Relaxed structures from a DFT study of the reaction Zn(C2H5)2(g) → ZnC2H5* + C2H5* (dissociative adsorption; ZnC2H5 goes to the In rest atom and C2H5 to the In adatom) at an adatom and the nearest rest atom (bare In and bare In) on clean InN(0001)-2×2 with In adatoms

They can include metastable forms and reference structures, such as a clean host or a free molecule. Learned potentials proposed many of the starting structures, and made any amorphous part.

A slab (B3C4F9H19In51N48Zn, net moment 1 μB), relaxed in r2SCAN+rVV10 with the first 45 atoms held:
135
Lattice="12.2549 0 0 -6.1275 10.6131 0 0 0 30" pbc="T T F"
F 3.507 1.156 6
F 9.5 2.459 6
F -0.753 3.46 6
F -2.62 4.693 6
F 3.373 5.997 6
F 5.375 6.998 6
F 3.507 8.231 6
F -2.754 9.535 6
F -0.753 10.536 6
B 4.085 0 6.457
B -2.042 3.538 6.457
B 4.085 7.075 6.457
H 10.213 0 6.987
H 1.021 1.769 6.987
H 7.149 1.769 6.987
H 4.085 3.538 6.987
H 1.021 5.307 6.987
H 7.149 5.307 6.987
H -2.043 7.075 6.987
H -5.106 8.844 6.987
H 1.021 8.844 6.987
N 4.085 0 7.997
N 10.213 0 7.997
N 1.021 1.769 7.997
N 7.149 1.769 7.997
N -2.042 3.538 7.997
N 4.085 3.538 7.997
N 1.021 5.307 7.997
N 7.149 5.307 7.997
N -2.043 7.075 7.997
N 4.085 7.075 7.997
N -5.106 8.844 7.997
N 1.021 8.844 7.997
In 2.042 0 8.685
In 8.17 0 8.685
In -1.021 1.769 8.685
In 5.106 1.769 8.685
In 2.042 3.538 8.685
In 8.17 3.538 8.685
In -1.021 5.307 8.685
In 5.106 5.307 8.685
In -4.085 7.075 8.685
In 2.042 7.075 8.685
In -1.021 8.844 8.685
In 5.106 8.844 8.685
N 2.03 0.008 10.846
N -1.009 1.762 10.845
N 5.109 1.777 10.84
N 2.039 3.532 10.835
N 8.157 3.544 10.848
N -1.017 5.315 10.846
N 5.117 5.298 10.847
N 2.03 7.083 10.848
N 8.169 7.071 10.841
N 5.113 8.854 10.839
N 2.041 10.608 10.836
N -1.012 8.837 10.852
In 4.082 0.003 11.521
In 10.217 0.001 11.544
In 7.145 1.769 11.54
In 4.084 3.536 11.545
In 10.213 3.534 11.516
In 1.024 5.306 11.543
In 4.088 7.079 11.513
In -5.106 8.849 11.547
In 1.02 1.77 11.582
In 7.147 5.307 11.58
In -2.041 7.076 11.553
In 1.022 8.847 11.579
N 4.079 0.005 13.683
N 10.219 0 13.694
N 7.143 1.766 13.691
N 4.078 3.532 13.696
N 10.211 3.528 13.68
N 1.027 5.303 13.7
N -2.04 7.071 13.72
N 4.089 7.082 13.672
N -5.106 8.849 13.699
N 1.019 1.773 13.758
N 7.144 5.308 13.765
N 1.024 8.853 13.763
In 8.196 0.036 14.402
In 5.104 1.768 14.413
In 11.208 1.766 14.417
In 8.184 3.506 14.391
In 2.057 3.554 14.42
In -1.016 5.285 14.382
In 5.062 5.308 14.393
In -4.083 7.106 14.398
In 2.068 7.055 14.387
In 5.106 8.843 14.415
In -1.049 8.863 14.392
In -4.072 10.596 14.421
N 5.1 1.758 16.522
N -1.006 5.267 16.523
N 5.121 8.838 16.521
N 8.206 0.038 16.581
N 11.188 1.772 16.6
N 8.165 3.498 16.577
N 2.052 3.576 16.602
N 5.054 5.299 16.577
N -4.072 7.097 16.602
N 2.076 7.066 16.575
N -1.048 8.856 16.6
N -4.078 10.599 16.593
In 1.007 1.778 17.049
In 7.124 5.295 16.956
In 1.039 8.863 16.962
In -2.021 7.049 17.23
In 4.071 0.017 17.446
In 7.146 1.745 17.432
In 4.081 3.528 17.417
In 10.163 3.514 17.407
In 1.053 5.343 17.374
In 4.103 7.072 17.43
In -5.106 8.855 17.444
In 4.095 10.601 17.438
H 0.38 1.095 19.236
H 1.872 2.154 19.243
In 5.151 1.818 19.418
In -0.947 5.186 19.409
In 5.089 8.828 19.421
C 1.273 1.414 19.805
Zn -3.718 10.408 20.059
H -0.87 8.958 20.203
H -3.194 7.972 20.411
H 0.145 2.951 20.907
C -2.909 8.87 20.971
C 0.788 2.08 21.093
C -1.396 8.909 21.164
H 0.208 1.38 21.699
H 1.632 2.424 21.696
H -1.016 8.028 21.695
H -1.079 9.786 21.736
H -3.407 8.78 21.945
